First-principles data

We ran PBEsol+DMFT on SnNi4 (No. 166) (at the lattice parameters of Cu4Sn) and found that its largest long-lived d-shell local moment in the paramagnetic state is 0.670 μB, its largest instantaneous d-electron local moment is 1.058 μB and its mass enhancement m*/m is 3.537.
We ran r2SCAN on Ni7ScO12 (No. 204) and found that its N(E) within ~0.4 eV of EF is 0.343 states/eV per atom, its near-EF spin polarization is -13.75 % and its maximum local spin moment is 0.879 μB.
When Pt3Ge (I4/mcm) (at 6 GPa) is calculated with r2SCAN, the relative volume change is -2.472 %.
We ran EAM (force field) on Mo3Ti4 (No. 8) (+1% equibiaxial strain in (010)) and found that its E_strained − E_unstrained is 2.124 meV/atom and its average in-plane normal stress (+ tensile, − compressive) is 2.017 GPa.
We ran CAM-B3LYP on C4H10N4Se2 (No. 2) (at p = 4 GPa) and found that its calculated electronic band gap is 6.99 eV.
When AgMg2F5 (No. 63) is calculated with PBEsol, the bulk modulus is 73 GPa.
We ran HSE06+D3(BJ) on Ge3SSe3Te2 (P3m1) (remark: doubtful: it includes the strain energy of another functional's geometry) and found that its formation energy per atom is -0.09 eV atom⁻¹.
We ran vdW-DF3-opt2 on TiZrSe4 (No. 10) (-3% strain along the [010] axis, no transverse cell relaxation) and found that its N(E) within ~0.2 eV of EF is 0.238 states/eV per atom, its E_strained − E_unstrained is 7.749 meV/atom and its uniaxial normal stress (compression negative) is -3.496 GPa.
When HgCd2MgS4 (No. 121) (+0.8% strain applied along the [100] axis) is calculated with PBE0-1/3, the onset of the high-absorption region (α ≥ 10/μm) is 4.139 eV, the reflectivity at 589 nm is 14.21 %, the RI at 589 nm is 2.210, the Im(ñ) at 589 nm is 0.000, the RI at 193 nm is 2.362 and the Im(ñ) at 193 nm is 0.682.
When Ti3Cu5 (Cmmm) is calculated with BEEF-vdW, the N(E) within ~0.2 eV of EF is 1.204 states/eV per atom.
We ran r2SCAN on Ni2CuAl4 (R-3m) and found that its volume is 13.3 Å³/atom.
We ran PET-OMat-S (machine-learned potential) on In5P4Sb (R3m) and found that its arithmetic mean of the Voigt and Reuss shear moduli is 26.02 GPa, its Hill Young's modulus EH is 66.71 GPa, its elastic tensor component C11 is 88.67 GPa, its elastic tensor component C12 is 32.75 GPa, its elastic tensor component C13 is 28.76 GPa and its elastic tensor component C33 is 100.8 GPa.